Simulation summary

formula & symmetry & case & measured & functional & remark & result \\
\hline
tungsten digermanide & #70 & - & - & DFT-PBEsol & - & optical reflectivity at a wavelength of 589 nm 57.69 %; n at 589 nm 4.664; n at 193 nm 2.088; k at 193 nm 3.721 \\
sodium hydrogen selenide & #129 & - & - & HSE06+D3 & - & optical reflectivity at a wavelength of 589 nm 8.563 %; n at 589 nm 1.827; k at 589 nm 0.000; n at 193 nm 2.229; k at 193 nm 0.755 \\
PdGeS & #29 & biaxial ε∥ = +1.5%, (010) plane & - & optPBE-vdW & - & optical reflectivity at a wavelength of 589 nm 56.62 %; n at 589 nm 4.133; k at 589 nm 3.430; n at 193 nm 1.433; k at 193 nm 1.474 \\
Ag₂WBr₆ & #148 & under biaxial strain of +1.5% in the (0001) plane, other dimensions fixed & - & r2SCAN-L & - & optical reflectivity at a wavelength of 589 nm 13.35 %; n at 589 nm 1.968; k at 589 nm 0.525; n at 193 nm 2.163; k at 193 nm 1.024 \\
ordered Hg₀.₇₅Zn₀.₂₅S₀.₅Se₀.₅ & #35 & - & - & DFT-HSE06 & - & optical reflectivity at a wavelength of 589 nm 24.72 %; n at 589 nm 2.919; k at 589 nm 0.389; n at 193 nm 2.223; k at 193 nm 1.607 \\
ordered Al₀.₈₇₅In₀.₁₂₅As & #164 & - & - & DFT (LDA) & - & optical reflectivity at a wavelength of 589 nm 59.55 %; n at 589 nm 3.513; k at 589 nm 3.791; n at 193 nm 0.830; k at 193 nm 2.759 \\
AuZn₂Pb & #123 & lattice parameters set to AuZn₂Ga values & - & DFT-r2SCAN & - & optical reflectivity at a wavelength of 589 nm 76.64 %; n at 589 nm 2.888; k at 589 nm 5.860; n at 193 nm 0.884; k at 193 nm 1.790 \\
Hf2V6SiGe3 & C2 & - & - & DFT-r2SCAN & - & optical reflectivity at a wavelength of 589 nm 54.90 %; n at 589 nm 3.307; n at 193 nm 1.964; k at 193 nm 2.294 \\
VWZr₂C₄ & #166 & - & - & DFT-r2SCAN & - & optical reflectivity at a wavelength of 589 nm 46.31 %; n at 589 nm 3.015; k at 589 nm 2.519; n at 193 nm 2.188; k at 193 nm 2.219 \\
Y₆RuO₁₂ & #148 & - & - & LAK & - & optical reflectivity at a wavelength of 589 nm 17.37 %; n at 589 nm 2.376; k at 589 nm 0.325; n at 193 nm 2.214; k at 193 nm 0.522 \\
fcc gold & - & under biaxial strain of +1.5% in the (111) plane, other dimensions fixed & unstrained Au (Fm-3m): refractive index = 0.18 (at 589 nm, 300 K) & DFT-PBEsol & doubtful: two programs disagree under PBEsol & optical reflectivity at a wavelength of 589 nm 64.53 %; n at 589 nm 1.062; k at 589 nm 2.779; n at 193 nm 1.595 \\
oxygen & #136 & 6 GPa & O2 (solid) at ambient pressure: refractive index = 1.25 (4 K) & SOGGA & - & optical reflectivity at a wavelength of 589 nm 4.325 %; n at 589 nm 1.525; k at 589 nm 0.002; n at 193 nm 1.919; k at 193 nm 0.593 \\